First-principles data

When SrPaMoO6 (space group P-31c, trigonal) is calculated with DFT-r2SCAN, the Pa atomic magnetic moment μ(Pa) is 0.08 μ_B and the Mo atomic magnetic moment μ(Mo) is 0.50 μ_B.
When Rb2CaZn3F12 (space group R-3m, rhombohedral) is calculated with DFT-r2SCAN, the Zn atomic magnetic moment μ(Zn) is 0.23 μ_B.
We ran DFT-r2SCAN on NaSr2RuO6 (space group P21/c) and found that its Ru atomic magnetic moment μ(Ru) is 0.54 μ_B.
When Ba2NiUO6 (space group Fm-3m) is calculated with r²SCAN+U, the Ni atomic magnetic moment μ(Ni) is 1.69 μ_B and the U atomic magnetic moment μ(U) is 0.12 μ_B.
We ran DFT-r2SCAN on Sc2Mn3Rh (space group P63/mmc) and found that its Sc atomic magnetic moment μ(Sc) is -0.27 μ_B and its Rh atomic magnetic moment μ(Rh) is 0.14 μ_B.
We ran DFT-r2SCAN on MnFe2NiN (space group P4/mmm, tetragonal) and found that its Mn atomic magnetic moment μ(Mn) is 3.08 μ_B, its Fe atomic magnetic moment μ(Fe) is 2.63 μ_B and its Ni atomic magnetic moment μ(Ni) is 0.84 μ_B.
We ran r²SCAN+U on Mn2UNpO8 (space group Cmmm, orthorhombic) and found that its Mn atomic magnetic moment μ(Mn) is 4.08 μ_B, its U atomic magnetic moment μ(U) is 0.19 μ_B and its Np atomic magnetic moment μ(Np) is 1.21 μ_B.
We ran DFT-r2SCAN on Ti2CrIr5 (space group Pbam, orthorhombic) and found that its Ti atomic magnetic moment μ(Ti) is 0.06 μ_B and its Cr atomic magnetic moment μ(Cr) is 2.78 μ_B.
We ran r²SCAN+U+rVV10 on RbCuVCl6 (space group C2) and found that its Cu atomic magnetic moment μ(Cu) is -0.58 μ_B and its V atomic magnetic moment μ(V) is 1.72 μ_B.
When Lu3U2O10 (space group C2/m, monoclinic) is calculated with r²SCAN+U, the U atomic magnetic moment μ(U) is 0.53 μ_B.
When Sc3ZrZn8 (space group P3m1, trigonal) is calculated with DFT-r2SCAN, the Zr atomic magnetic moment μ(Zr) is 0.74 μ_B.
When NaPuMoO4(SO4) (space group I-4, tetragonal) is calculated with r²SCAN+U, the Pu atomic magnetic moment μ(Pu) is 4.46 μ_B.